Relaxed structures from a DFT study of Gd on Al's site in YAl3N4 (Cm)

They can include metastable forms and reference structures, such as a clean host or a free molecule. Learned potentials proposed many of the starting structures, and made any amorphous part.

A periodic cell (Al26GdN36Y9, charge +2), relaxed in r2SCAN with forces of up to 0.43 eV/Å left:
72
Lattice="0 -9.8123 0 9.1326 0 5.0285 -8.6343 -4.9061 5.0669" pbc="T T T"
N 0.133 -8.209 1.272
N 0.132 -1.613 1.272
N 0.122 -4.909 1.4
Al 1.86 -8.192 2.004
Al 1.859 -1.623 2.003
Al 1.842 -4.907 2.092
Al -1.323 -8.157 2.467
Al -1.357 -4.909 2.496
Al -1.321 -1.658 2.469
Al 4.408 -9.815 2.655
N -1.23 -9.813 3.384
N 4.717 -4.908 3.406
N 4.53 -8.093 3.477
N -1.305 -6.548 3.54
N -1.306 -3.271 3.542
N 4.525 -1.723 3.482
N 1.261 -8.217 3.797
N 1.257 -1.594 3.796
N -4.558 -9.812 3.944
N -4.609 -6.52 4.022
N 1.27 -4.906 3.99
N -4.615 -3.291 4.02
Al 0.392 -9.811 4.359
Al 6.162 -8.043 4.414
Al 0.423 -6.63 4.372
Al 6.341 -4.907 4.419
Al 0.423 -3.184 4.371
Al 6.16 -1.77 4.415
Al -5.464 -11.413 4.511
Al -5.462 -8.21 4.513
Al -5.578 -4.908 4.504
Y -2.658 -9.809 5.03
Y 3.033 -11.496 5.111
Y -8.618 -11.425 5.06
Y 8.733 -9.817 5.071
Y -8.618 -8.206 5.057
Y 3.041 -8.127 5.108
Y 3.255 -4.905 5.07
Y -2.751 -6.408 5.264
Y -2.759 -3.407 5.263
N 0.445 -12.715 6.327
N 0.436 -6.909 6.329
N -2.563 -11.495 6.382
N 3.386 -9.811 6.357
N 6.098 -8.188 6.434
N -2.566 -8.131 6.384
N 3.481 -6.515 6.437
N 3.483 -3.294 6.436
N 6.1 -1.626 6.437
N -5.829 -11.432 6.496
N 0.132 -9.811 6.459
N -5.83 -8.195 6.497
N -5.75 -4.908 6.495
N 6.094 -4.906 6.488
Gd -0.176 -4.904 7.028
Al -0.786 -11.385 7.072
Al 5.102 -9.812 7.082
Al -0.79 -8.239 7.074
Al 5.165 -6.53 7.155
N -2.407 -4.914 7.154
Al 5.165 -3.282 7.155
Al -4.108 -11.419 7.491
Al 1.923 -9.811 7.504
Al -4.109 -8.207 7.492
Al 2.06 -12.957 7.553
Al 2.054 -6.665 7.551
N 2.068 -11.391 8.534
N 2.07 -8.231 8.532
N 1.793 -4.906 8.494
N -1.868 -4.908 8.634
N -1.408 -11.457 8.942
N -1.41 -8.168 8.944

A periodic cell (Al26GdN36Y9, charge -2), relaxed in r2SCAN with forces of up to 0.25 eV/Å left:
72
Lattice="0 -9.8123 0 9.1326 0 5.0285 -8.6343 -4.9061 5.0669" pbc="T T T"
N 0.137 -8.185 1.292
N 0.203 -4.905 1.316
N 0.131 -1.628 1.292
Al 1.821 -8.179 2.066
Al 1.909 -4.904 2.064
Al 1.819 -1.631 2.066
Al -1.354 -8.191 2.406
Al -1.306 -4.907 2.415
Al -1.355 -1.619 2.407
Al 4.437 -9.815 2.539
N -1.224 -6.575 3.3
N -1.226 -3.238 3.306
N -1.236 -9.81 3.414
N 4.75 -4.909 3.385
N 4.61 -8.143 3.526
N 4.605 -1.674 3.526
N 1.23 -8.168 3.884
N 1.38 -4.901 3.909
N 1.227 -1.636 3.882
N -4.575 -9.813 4.001
N -4.603 -6.524 3.99
N -4.606 -3.29 3.989
N 7.032 -9.815 4.222
Al 0.385 -9.809 4.399
Al 0.339 -6.469 4.43
Al 6.34 -4.908 4.444
Al 0.339 -3.339 4.432
Al -5.449 -11.452 4.53
Al -5.45 -8.174 4.532
Al -5.492 -4.908 4.528
Al 6.235 -8.181 4.551
Al 6.232 -1.635 4.552
Y -2.62 -6.464 5.049
Y 3.284 -4.907 5.034
Y -2.623 -3.351 5.046
Y 3.067 -11.48 5.094
Y -2.659 -9.815 5.088
Y 3.073 -8.15 5.092
N -2.512 -11.499 6.407
N 3.361 -9.815 6.395
N -2.517 -8.132 6.407
N 3.444 -6.523 6.402
N 3.448 -3.293 6.403
N 0.392 -12.779 6.464
N -5.783 -11.464 6.519
N 0.129 -9.811 6.537
N -5.784 -8.162 6.52
N 0.385 -6.844 6.467
N -5.907 -4.907 6.544
N -2.859 -4.909 6.467
N 6.059 -4.907 6.472
N 6 -8.17 6.555
N 6.003 -1.643 6.555
Al -0.796 -11.412 7.132
Al 5.065 -9.812 7.141
Al -0.799 -8.211 7.133
Gd -0.631 -4.9 7.072
Al 5.121 -6.535 7.157
Al 5.123 -3.279 7.157
Al -4.018 -11.483 7.517
Al 1.918 -9.813 7.542
Al -4.021 -8.146 7.518
Al 2 -6.605 7.531
Al 2.005 -3.212 7.532
N 2.092 -11.421 8.543
N 2.091 -8.207 8.542
N 2.009 -4.909 8.458
N -1.432 -11.468 9.017
N -1.435 -8.158 9.017
Y 0.518 -11.448 10.073
Y 0.513 -8.176 10.071
Y 0.457 -4.904 10.058

A periodic cell (Al26GdN36Y9, charge -1, atomic moments summing to 0.6 μB), relaxed in r2SCAN with forces of up to 0.17 eV/Å left:
72
Lattice="0 -9.8123 0 9.1326 0 5.0285 -8.6343 -4.9061 5.0669" pbc="T T T"
Y -0.003 -9.814 0.027
N 0.13 -8.158 1.318
N 0.178 -4.908 1.321
N 0.128 -1.659 1.319
Al 1.829 -8.172 2.061
Al 1.881 -4.907 2.068
Al 1.828 -1.643 2.061
Al -1.356 -8.181 2.427
Al -1.305 -4.909 2.439
Al -1.357 -1.634 2.426
Al 4.454 -9.816 2.497
N -1.229 -9.814 3.415
N -1.213 -6.566 3.366
N 4.731 -4.911 3.396
N -1.215 -3.251 3.367
N 4.645 -8.164 3.49
N 4.641 -1.655 3.49
N 1.266 -8.19 3.885
N 1.32 -4.905 3.926
N 1.264 -1.622 3.883
N -4.599 -9.814 3.993
N -4.648 -6.529 3.969
N -4.649 -3.288 3.968
N 7.09 -9.815 4.22
Al 0.394 -9.812 4.411
Al 0.381 -6.544 4.427
Al 6.327 -4.908 4.443
Al 0.38 -3.27 4.427
Al -5.487 -11.446 4.513
Al -5.488 -8.183 4.513
Al 6.258 -8.177 4.541
Al -5.534 -4.909 4.493
Al 6.256 -1.639 4.541
Y -2.689 -6.499 5.026
Y 3.243 -4.909 5.022
Y -2.69 -3.317 5.024
Y 3.12 -11.466 5.071
Y -2.676 -9.817 5.071
Y 3.124 -8.166 5.07
N 0.338 -12.799 6.42
N -2.536 -11.491 6.394
N 3.359 -9.816 6.396
N -2.54 -8.142 6.394
N 0.333 -6.828 6.419
N 3.42 -6.527 6.381
N -2.823 -4.909 6.417
N 3.423 -3.292 6.382
N -5.797 -11.458 6.519
N 0.116 -9.813 6.511
N -5.797 -8.171 6.519
N -5.913 -4.908 6.51
N 6.056 -4.909 6.489
N 6.002 -8.164 6.551
N 6.003 -1.652 6.55
Al -0.817 -11.408 7.111
Al 5.06 -9.814 7.143
Al -0.819 -8.218 7.111
Al 5.094 -6.533 7.139
Gd -0.678 -4.904 7.11
Al 5.096 -3.284 7.138
Al -4.027 -11.475 7.513
Al 1.893 -9.815 7.515
Al -4.029 -8.157 7.514
Al 1.965 -6.611 7.494
Al 1.969 -3.208 7.496
N 1.942 -4.91 8.424
N 2.054 -11.426 8.518
N 2.052 -8.205 8.516
N -1.439 -11.465 9
N -1.441 -8.162 9
Y 0.5 -11.446 10.069
Y 0.498 -8.183 10.069

A periodic cell (Al26GdN36Y9, charge +1, atomic moments summing to 0.7 μB), relaxed in r2SCAN with forces of up to 0.26 eV/Å left:
72
Lattice="0 -9.8123 0 9.1326 0 5.0285 -8.6343 -4.9061 5.0669" pbc="T T T"
N 0.13 -8.229 1.246
N 0.127 -1.587 1.246
N 0.136 -4.908 1.389
Al 1.848 -8.193 2.003
Al 1.847 -1.62 2.003
Al 1.855 -4.907 2.088
Al -1.331 -8.177 2.438
Al -1.33 -1.638 2.439
Al -1.351 -4.908 2.485
Al 4.384 -9.814 2.679
N -1.241 -9.813 3.384
N 4.729 -4.908 3.391
N 4.505 -8.081 3.508
N -1.305 -6.576 3.475
N -1.301 -3.241 3.474
N 4.502 -1.734 3.511
N 1.234 -8.207 3.793
N 1.233 -1.601 3.792
N -4.56 -9.813 3.949
N -4.581 -6.516 4.027
N 1.299 -4.905 3.973
N -4.583 -3.297 4.026
Al 0.378 -9.811 4.351
Al 6.147 -8.057 4.441
Al 0.394 -6.599 4.376
Al 6.346 -4.907 4.418
Al 0.395 -3.213 4.373
Al 6.146 -1.757 4.442
Al -5.448 -11.428 4.515
Al -5.447 -8.197 4.515
Al -5.554 -4.907 4.496
Y -2.659 -9.812 5.041
Y 8.785 -9.813 4.971
Y 2.999 -11.502 5.126
Y -8.613 -11.428 5.057
Y -8.613 -8.199 5.057
Y 3.003 -8.124 5.124
Y 3.273 -4.907 5.064
Y -2.687 -6.392 5.24
Y -2.689 -3.417 5.234
N 0.461 -12.711 6.347
N 0.457 -6.914 6.349
N -2.547 -11.503 6.387
N 3.377 -9.813 6.364
N 6.08 -8.19 6.444
N -2.548 -8.123 6.388
N 3.487 -6.513 6.442
N 3.487 -3.301 6.442
N 6.078 -1.625 6.447
N -5.824 -11.436 6.494
N 0.132 -9.812 6.477
N -5.824 -8.189 6.494
N -5.763 -4.908 6.504
N 6.093 -4.907 6.477
Gd -0.289 -4.904 6.98
Al -0.783 -11.393 7.079
Al 5.093 -9.813 7.085
Al -0.785 -8.231 7.081
Al 5.172 -6.533 7.163
N -2.452 -4.914 7.22
Al 5.171 -3.28 7.163
Al 2.047 -12.982 7.55
Al -4.095 -11.433 7.489
Al 1.927 -9.813 7.523
Al -4.096 -8.194 7.49
Al 2.044 -6.645 7.548
N 2.081 -11.405 8.539
N 2.081 -8.222 8.538
N 1.859 -4.908 8.491
N -1.902 -4.907 8.716
N -1.41 -11.466 8.957
N -1.412 -8.158 8.959

A periodic cell (Al53GdN72Y18), relaxed in r2SCAN with forces of up to 0.15 eV/Å left:
144
Lattice="-6.4205 -3.2708 -10.0826 -5.9223 -11.4476 0.0128 -11.8446 6.5415 0.0256" pbc="T T T"
Y -12.332 -11.457 -10.063
Y -12.336 -4.903 -10.064
Y -18.227 3.277 -10.011
N -12.185 -13.077 -8.665
N -12.192 -9.813 -8.73
N -18.104 -8.181 -8.738
N -12.212 -6.553 -8.727
N -18.104 -4.896 -8.722
N -12.192 -3.27 -8.721
N -18.126 -1.618 -8.716
N -9.557 -1.607 -8.662
N -15.439 -0.031 -8.663
N -12.202 -0.007 -8.741
N -18.118 1.637 -8.658
N -15.452 -9.821 -8.594
N -21.37 -8.178 -8.601
N -9.516 -8.168 -8.611
N -15.458 -6.542 -8.6
N -21.345 -4.872 -8.642
N -9.557 -4.932 -8.649
N -15.454 -3.264 -8.604
Al -10.482 -9.788 -7.998
Al -16.407 -8.181 -7.989
Al -22.277 -6.468 -7.977
Al -10.508 -6.547 -7.996
Al -16.406 -4.905 -7.977
Al -10.472 -3.266 -7.983
Al -16.417 -1.652 -7.982
Al -10.505 0.005 -8
Al -16.366 1.567 -7.995
Al -7.838 -4.931 -7.671
Al -7.835 -1.607 -7.677
Al -13.678 -9.803 -7.623
Al -19.589 -8.181 -7.631
Al -13.701 -6.539 -7.629
Al -19.593 -4.901 -7.628
Al -13.679 -3.263 -7.619
Al -19.603 -1.64 -7.6
Al -13.689 -0.005 -7.649
N -19.438 -6.548 -6.667
N -7.905 -3.267 -6.744
N -13.513 1.631 -6.679
N -13.546 -11.44 -6.639
N -13.564 -8.164 -6.642
N -7.63 -6.543 -6.642
N -13.584 -4.908 -6.644
N -19.495 -3.288 -6.618
N -13.588 -1.616 -6.635
N -10.852 -12.828 -6.156
N -11.057 -9.726 -6.134
N -16.957 -8.187 -6.121
N -11.054 -6.509 -6.123
N -16.976 -4.923 -6.112
N -11.133 -3.26 -6.134
N -16.997 -1.715 -6.119
N -11.04 -0.014 -6.125
N -16.785 1.388 -6.148
Al -11.908 -11.359 -5.635
Al -11.95 -8.134 -5.616
Al -17.84 -6.557 -5.626
Al -11.975 -4.904 -5.621
Al -17.88 -3.31 -5.591
Al -11.976 -1.619 -5.613
Al -17.838 -0.08 -5.613
Al -11.914 1.63 -5.638
Gd -5.993 -3.264 -5.542
Y -9.145 -9.804 -5.03
Y -15.041 -8.18 -5.023
Y -20.836 -6.493 -4.98
Y -9.122 -6.53 -5.029
Y -15.061 -4.899 -5.019
Y -9.265 -3.27 -5.013
Y -15.085 -1.638 -5.023
Y -9.106 -0.015 -5.029
Y -14.921 1.592 -5.001
N -8.981 -8.167 -3.688
N -14.92 -6.54 -3.676
N -8.985 -4.9 -3.671
N -14.904 -3.266 -3.674
N -8.973 -1.644 -3.67
N -8.993 1.629 -3.691
N -14.98 3.27 -3.679
N -8.962 -11.412 -3.646
N -12.249 -8.17 -3.574
N -18.194 -6.546 -3.571
N -6.315 -6.533 -3.564
N -12.242 -4.906 -3.57
N -12.224 -1.638 -3.564
N -14.894 -0.031 -3.643
N -6.318 -0.003 -3.574
N -12.27 1.637 -3.591
N -18.15 -3.268 -3.545
N -6.348 -3.273 -3.24
Al -7.282 1.633 -2.951
Al -7.276 -8.171 -2.942
Al -13.211 -6.54 -2.941
Al -19.106 -4.881 -2.889
Al -7.318 -4.91 -2.86
Al -13.2 -3.27 -2.941
Al -7.308 -1.633 -2.857
Al -13.19 -0.019 -2.923
Al -13.236 3.269 -2.931
Al -10.474 -8.174 -2.587
Al -16.408 -6.544 -2.575
Al -10.473 -4.914 -2.561
Al -16.387 -3.268 -2.562
Al -10.464 -1.627 -2.565
Al -16.387 0.003 -2.551
Al -4.546 0.002 -2.588
Al -10.485 1.64 -2.595
Al -4.541 -3.271 -2.497
N -10.345 -9.804 -1.605
N -10.355 -6.552 -1.59
N -16.282 -4.911 -1.583
N -4.392 -4.93 -1.56
N -10.351 -3.268 -1.588
N -16.269 -1.64 -1.572
N -4.398 -1.605 -1.574
N -10.35 0.015 -1.6
N -10.361 3.269 -1.606
N -7.838 -8.174 -1.074
N -13.781 -6.543 -1.082
N -13.771 -3.274 -1.076
N -13.742 -0.002 -1.063
N -1.886 0.012 -1.056
N -7.841 1.636 -1.09
N -13.771 3.273 -1.07
N -7.893 -4.929 -1.022
N -7.878 -1.612 -1.018
Al -8.734 -9.804 -0.577
Al -14.658 -4.908 -0.568
Al -14.647 -1.626 -0.564
Al -2.803 -1.618 -0.566
Al -8.735 3.26 -0.591
Al -8.75 -6.559 -0.539
Al -8.749 -3.268 -0.535
Al -8.741 0.018 -0.548
Al -14.639 1.624 -0.529
Y -11.86 -6.549 0.009
Y -5.935 -4.913 0.002
Y -11.849 -3.266 0.019
Y -11.829 0.012 0.026
Y -5.909 1.623 0.001
Y -11.84 3.293 0.026

A periodic cell (Al26GdN36Y9), relaxed in HSE06 with forces of up to 0.12 eV/Å left:
72
Lattice="0 -9.8123 0 9.1326 0 5.0285 -8.6343 -4.9061 5.0669" pbc="T T T"
Y 0.046 -9.81 0.034
N 0.155 -4.902 1.314
N 0.143 -8.17 1.384
N 0.144 -1.635 1.385
Al 1.868 -4.901 2.043
Al 1.904 -8.11 2.057
Al 1.904 -1.692 2.058
Al -1.438 -8.159 2.379
Al -1.322 -4.905 2.44
Al -1.438 -1.65 2.38
N -1.511 -9.811 3.311
N 4.746 -8.183 3.373
N -1.22 -6.554 3.412
N 4.703 -4.903 3.437
N -1.22 -3.256 3.412
N 4.747 -1.624 3.372
N -4.73 -9.806 3.916
N 1.49 -7.95 3.902
N 1.266 -4.9 3.902
N 1.492 -1.852 3.904
N -4.597 -6.53 3.974
N 7.184 -6.548 3.987
N -4.596 -3.269 3.974
N 7.185 -3.251 3.988
Al 6.332 -8.184 4.428
Al 0.423 -6.495 4.417
Al 0.424 -3.306 4.417
Al 6.332 -1.616 4.427
Al -5.531 -11.469 4.468
Gd 0.42 -9.807 4.532
Al -5.532 -8.144 4.469
Al -5.504 -4.9 4.473
Al 6.309 -4.9 4.483
Y -2.865 -9.809 5.037
Y 9.13 -6.551 5.027
Y 3.164 -4.902 5.011
Y 9.131 -3.253 5.027
Y -2.665 -13.07 5.06
Y 3.35 -8.133 5.06
Y -2.666 -6.544 5.06
Y 3.351 -1.674 5.061
N -2.539 -11.415 6.385
N 3.278 -9.809 6.359
N -2.539 -8.202 6.383
N 5.942 -8.153 6.43
N 3.352 -6.493 6.397
N -2.54 -4.901 6.382
N 3.353 -3.313 6.398
N 5.942 -1.65 6.43
N -5.777 -11.42 6.473
N -5.776 -8.195 6.473
N 0.101 -6.545 6.503
N -5.818 -4.901 6.504
N 6.04 -4.902 6.508
N 0.1 -3.257 6.502
N 0.091 -9.807 6.844
Al 5.035 -9.808 7.117
Al 5.051 -6.501 7.129
Al -0.842 -4.901 7.138
Al 5.051 -3.302 7.13
Al -0.878 -11.433 7.215
Al -0.878 -8.18 7.215
Al -4.022 -11.441 7.498
Al -4.021 -8.178 7.498
Al 1.869 -6.53 7.493
Al -4.041 -4.904 7.469
Al 1.869 -3.277 7.493
Al 1.896 -9.81 7.589
N 2.002 -11.488 8.511
N 2.002 -8.131 8.511
N 1.999 -4.903 8.495
N -1.382 -4.9 9.019

A periodic cell (Al26GdN36Y9, charge -1, net moment 1 μB), relaxed in HSE06:
72
Lattice="0 -9.8123 0 9.1326 0 5.0285 -8.6343 -4.9061 5.0669" pbc="T T T"
Y 0.061 -0.001 0.033
N 0.143 -4.908 1.319
N 0.152 -8.155 1.355
N 0.154 -1.657 1.359
Al 1.9 -8.1 2.057
Al 1.857 -4.906 2.053
Al 1.903 -1.711 2.06
Al -1.412 -8.157 2.372
Al -1.351 -4.909 2.428
Al -1.414 -1.66 2.37
N -1.436 -9.815 3.258
N 4.765 -8.162 3.363
N -1.253 -6.546 3.413
N 4.703 -4.907 3.432
N -1.252 -3.272 3.411
N 4.769 -1.655 3.36
N 1.455 -7.864 3.873
N 1.249 -4.906 3.906
N 1.464 -1.953 3.878
N -4.661 -9.808 3.952
N -4.601 -6.533 3.958
N 7.192 -6.545 3.977
N -4.599 -3.272 3.958
N 7.194 -3.262 3.978
Al 6.334 -8.179 4.432
Al 0.394 -6.477 4.415
Al 0.395 -3.335 4.415
Al 6.336 -1.629 4.43
Al -5.505 -11.46 4.474
Gd 0.53 -9.819 4.515
Al -5.506 -8.158 4.475
Al -5.511 -4.903 4.453
Al 6.305 -4.904 4.476
Y -2.756 -9.812 5.005
Y 3.321 -8.189 5.002
Y 3.156 -4.903 5.006
Y 3.331 -1.619 5.003
Y -2.685 -13.078 5.07
Y -2.686 -6.544 5.07
N -2.534 -11.412 6.379
N 3.338 -9.81 6.418
N -2.532 -8.211 6.377
N 5.969 -8.15 6.429
N 3.343 -6.516 6.371
N -2.562 -4.905 6.401
N 3.342 -3.29 6.372
N 5.967 -1.658 6.428
N -5.773 -11.417 6.468
N -5.772 -8.206 6.468
N 0.09 -6.544 6.514
N -5.836 -4.905 6.463
N 6.022 -4.905 6.487
N 0.088 -3.263 6.513
N 0.117 -9.811 6.842
Al 5.065 -9.809 7.124
Al 5.038 -6.52 7.106
Al 5.038 -3.289 7.107
Al -0.871 -11.433 7.203
Al -0.869 -8.187 7.202
Al -0.856 -4.904 7.151
Al -4.02 -11.43 7.491
Al -4.018 -8.198 7.489
Al 1.88 -6.539 7.481
Al -4.089 -4.908 7.497
Al 1.878 -3.272 7.479
Al 1.927 -9.812 7.588
N 2.027 -11.486 8.516
N 2.026 -8.137 8.516
N 1.995 -4.904 8.475
N -1.379 -4.903 9.03
Y 0.505 -11.45 10.075
Y 0.507 -8.175 10.078

A periodic cell (Al26GdN36Y9, charge +1, net moment 1 μB), relaxed in HSE06 with forces of up to 0.16 eV/Å left:
72
Lattice="0 -9.8123 0 9.1326 0 5.0285 -8.6343 -4.9061 5.0669" pbc="T T T"
Y 0.002 -3.214 0.07
Y 0.052 -0.029 0.089
N 0.156 -4.891 1.312
N 0.142 -8.18 1.373
N 0.215 -1.616 1.593
Al 1.917 -8.099 2.048
Al 1.884 -4.903 2.036
Al 2.079 -1.677 2.004
Al -1.458 -8.145 2.368
Al -1.345 -4.913 2.431
Al -1.507 -1.643 2.44
N -1.555 -9.789 3.318
N 4.754 -8.177 3.377
N -1.216 -6.552 3.404
N 4.715 -4.904 3.439
N -1.255 -3.266 3.416
N 4.715 -1.623 3.389
N 1.426 -1.873 3.786
N -4.745 -9.804 3.897
N 1.496 -7.946 3.89
N 1.278 -4.896 3.89
N -4.599 -6.53 3.973
N 7.196 -6.547 3.977
N -4.609 -3.265 3.953
N 7.21 -3.242 4.008
Al -5.54 -11.466 4.45
Al 6.342 -8.181 4.429
Al -5.534 -8.146 4.444
Al 0.428 -6.491 4.411
Al -5.501 -4.894 4.45
Al 0.377 -3.355 4.415
Al 6.321 -1.616 4.43
Gd 0.385 -9.775 4.502
Al 6.323 -4.901 4.483
Y 3.175 -4.918 5.013
Y 3.286 -1.67 5.047
Y -2.696 -13.077 5.074
Y -2.903 -9.794 5.058
Y 3.353 -8.13 5.062
Y -2.66 -6.543 5.062
N 3.271 -9.819 6.348
N -2.536 -11.412 6.377
N -2.517 -8.189 6.398
N 5.935 -8.149 6.423
N 3.34 -6.499 6.414
N -2.523 -4.907 6.396
N 3.339 -3.302 6.377
N 5.947 -1.65 6.429
N -5.773 -11.415 6.464
N -5.737 -8.206 6.453
N 0.111 -6.54 6.495
N -5.781 -4.888 6.488
N 6.03 -4.903 6.499
N 0.109 -3.253 6.474
N 0.096 -9.801 6.813
Al 5.028 -9.802 7.111
Al 5.045 -6.502 7.131
Al -0.825 -4.905 7.145
Al 5.04 -3.304 7.118
Al -0.874 -11.426 7.2
Al -0.855 -8.172 7.225
Al -4.01 -11.44 7.501
Al -3.989 -8.186 7.51
Al 1.851 -6.528 7.5
Al -4.012 -4.891 7.481
Al 1.862 -3.279 7.493
Al 1.885 -9.803 7.587
N 1.99 -11.486 8.497
N 1.964 -8.128 8.54
N 1.972 -4.897 8.518
N -1.363 -4.907 9.04
Y 0.499 -11.453 10.084

A periodic cell (Al26GdN36Y9, charge +2), relaxed in HSE06 with forces of up to 0.15 eV/Å left:
72
Lattice="0 -9.8123 0 9.1326 0 5.0285 -8.6343 -4.9061 5.0669" pbc="T T T"
Y 0.039 -3.136 0.044
Y -0.053 -9.789 0.143
N 0.132 -4.805 1.301
N 0.184 -8.138 1.464
Al 2.158 -1.605 1.701
N 0.32 -1.545 1.691
Al 2.01 -7.928 2.039
Al 1.842 -4.808 2.059
Al -1.536 -8.014 2.281
Al -1.489 -1.728 2.415
Al -1.341 -4.854 2.454
N -1.742 -9.756 3.047
N 4.742 -8.147 3.371
N -1.21 -6.508 3.416
N 4.743 -4.893 3.428
N 4.623 -1.658 3.413
N -1.273 -3.244 3.513
Gd 0.414 -9.647 3.754
N 1.614 -7.73 3.875
N 1.25 -4.703 3.933
N -4.643 -3.295 3.947
N -4.609 -9.831 3.958
N -4.666 -6.555 3.951
N 7.232 -3.223 3.985
N 7.176 -0.033 4.016
Al -5.498 -11.446 4.436
Al -5.518 -8.242 4.358
Al 6.333 -8.132 4.397
Al 0.439 -6.395 4.408
Al -5.537 -4.901 4.413
Al 6.35 -4.905 4.464
Al 6.242 -1.635 4.49
Al 0.274 -3.276 4.707
N 0.991 -11.352 5.005
Y -2.701 -9.845 5.044
Y -2.728 -6.571 5.008
Y 3.175 -4.983 4.984
Y -8.575 -11.412 5.074
Y 3.376 -8.211 5.116
Y -2.781 -3.33 5.11
Y 3.202 -1.723 5.139
N 0.458 -10.425 6.159
N -2.515 -11.468 6.381
N -5.755 -11.308 6.437
N 3.519 -9.903 6.414
N -5.748 -8.174 6.421
N -2.531 -8.199 6.386
N 5.937 -8.056 6.351
N 3.309 -6.539 6.419
N -2.565 -5.005 6.412
N 3.313 -3.415 6.411
N 5.999 -1.76 6.419
N -5.755 -14.62 6.525
N 0.102 -6.54 6.521
N 6.042 -4.911 6.492
N 0.039 -3.451 6.663
Al -0.819 -11.598 7.126
Al 5.015 -6.482 7.097
Al 5.027 -3.344 7.11
Al 5.257 -9.832 7.165
Al -0.902 -4.959 7.221
Al -1.007 -7.857 7.259
Al 1.989 -9.968 7.444
Al -3.997 -11.409 7.493
Al -4.018 -8.198 7.504
Al 1.842 -6.593 7.508
Al -4.01 -4.902 7.539
Al 1.836 -3.379 7.534
N 1.925 -8.3 8.442
N 2.016 -11.542 8.495
N 1.91 -5.005 8.604
N -1.353 -11.423 8.989

A periodic cell (Al26GdN36Y9, charge -2, net moment 2 μB), relaxed in HSE06:
72
Lattice="0 -9.8123 0 9.1326 0 5.0285 -8.6343 -4.9061 5.0669" pbc="T T T"
Y 0.034 -9.812 0.059
N 0.147 -4.905 1.244
N 0.169 -8.136 1.349
N 0.173 -1.673 1.354
Al 1.825 -4.906 2.039
Al 1.911 -8.095 2.055
Al 1.915 -1.715 2.057
Al -1.448 -8.129 2.313
Al -1.449 -1.687 2.313
Al -1.344 -4.908 2.366
N -1.577 -9.814 3.053
N -1.249 -6.523 3.316
N -1.249 -3.293 3.316
N 4.712 -8.2 3.389
N 4.714 -1.616 3.388
N 4.624 -4.907 3.509
N 1.52 -7.924 3.89
N 1.183 -4.904 3.884
N 1.528 -1.888 3.895
N -4.607 -9.81 3.965
N -4.543 -6.534 3.999
N 7.167 -6.543 3.974
N -4.54 -3.275 4
N 7.168 -3.266 3.976
Al 6.309 -8.171 4.415
Al 0.37 -6.546 4.381
Al 0.372 -3.266 4.38
Al 6.311 -1.638 4.414
Al -5.452 -11.451 4.501
Gd 0.364 -9.816 4.466
Al -5.453 -8.171 4.501
Al -5.455 -4.904 4.512
Al 6.273 -4.904 4.48
Y -2.648 -9.811 5.049
Y 3.059 -4.904 5.035
Y -2.58 -13.017 5.075
Y 3.351 -8.139 5.1
Y -2.581 -6.608 5.075
Y 3.359 -1.673 5.102
N 3.353 -9.811 6.408
N 5.922 -8.114 6.386
N 3.348 -6.482 6.426
N -2.53 -4.906 6.371
N 3.348 -3.33 6.427
N 5.923 -1.696 6.385
N -5.796 -11.411 6.488
N -2.635 -11.409 6.472
N -5.796 -8.213 6.486
N -2.634 -8.215 6.473
N -5.811 -4.905 6.512
N 6.019 -4.906 6.481
N 0.109 -6.525 6.577
N 0.107 -3.284 6.575
N 0.144 -9.811 6.912
Al 5.058 -6.492 7.135
Al 5.059 -3.319 7.136
Al -0.896 -11.419 7.156
Al 5.147 -9.81 7.155
Al -0.894 -8.203 7.155
Al -0.843 -4.905 7.17
Al -4.095 -11.43 7.535
Al -4.094 -8.198 7.534
Al 1.885 -6.528 7.538
Al -4.037 -4.908 7.466
Al 1.884 -3.286 7.538
Al 1.942 -9.813 7.602
N 2.088 -11.486 8.529
N 2.087 -8.141 8.53
N 2.035 -4.906 8.556
N -1.404 -4.904 9.04
Y 0.505 -11.455 10.024
Y 0.506 -8.165 10.026

A periodic cell (Al26GdN36Y9, charge +1, net moment 1 μB), relaxed in HSE06 with forces of up to 0.19 eV/Å left:
72
Lattice="0 -9.8123 0 9.1326 0 5.0285 -8.6343 -4.9061 5.0669" pbc="T T T"
Y -0.01 -9.766 0.099
N 0.14 -4.783 1.316
N 0.183 -8.114 1.439
N 0.27 -1.527 1.615
Al 2.14 -1.604 1.862
Al 2.012 -7.924 2.01
Al 1.849 -4.779 2.066
Al -1.525 -8.021 2.283
Al -1.492 -1.703 2.38
Al -1.33 -4.823 2.465
N -1.704 -9.746 3.053
N 4.733 -8.181 3.377
N -1.21 -6.486 3.405
N 4.743 -4.909 3.427
N 4.673 -1.679 3.402
N -1.254 -3.197 3.523
Gd 0.47 -9.705 3.686
N -4.601 -9.83 3.946
N 1.602 -7.735 3.853
N -4.63 -6.551 3.944
N -4.642 -3.286 3.916
N 1.239 -4.672 3.96
N 7.195 -0.056 4.016
Al -5.49 -11.444 4.439
Al -5.497 -8.225 4.384
Al 6.321 -8.173 4.415
Al 0.439 -6.394 4.407
Al -5.525 -4.907 4.421
Al 6.348 -4.916 4.469
Al 6.271 -1.672 4.459
Al 0.267 -3.211 4.761
Y -2.674 -9.889 5.026
Y -2.701 -6.604 5.019
Y 3.177 -4.964 4.979
Y 3.123 -1.695 5.041
Y -8.59 -11.383 5.078
Y 3.36 -8.2 5.109
Y -8.576 -8.029 5.095
Y -2.789 -3.354 5.091
N 0.882 -11.208 5.216
N -2.54 -11.511 6.386
N -5.748 -11.297 6.44
N 0.321 -10.296 6.411
N 3.468 -9.915 6.388
N -5.741 -8.166 6.411
N -2.515 -8.249 6.37
N 5.928 -8.077 6.362
N 3.326 -6.525 6.406
N -2.56 -5.019 6.403
N 3.296 -3.359 6.362
N 5.998 -1.754 6.402
N -5.749 -14.607 6.453
N 0.109 -6.583 6.505
N 6.04 -4.894 6.492
N 0.024 -3.461 6.699
Al 5.213 -9.841 7.14
Al 5.028 -6.48 7.099
Al 5.009 -3.314 7.08
Al -0.871 -11.616 7.187
Al -0.905 -8.056 7.178
Al -0.899 -5.008 7.219
Al -4.007 -11.429 7.499
Al 1.975 -9.959 7.481
Al -4 -8.21 7.491
Al 1.858 -6.59 7.496
Al -4.02 -4.925 7.518
Al 1.845 -3.358 7.524
N 1.965 -8.275 8.449
N 2.022 -11.544 8.523
N 1.945 -4.996 8.559
N -1.391 -11.462 9.033
N -1.368 -8.188 9.01
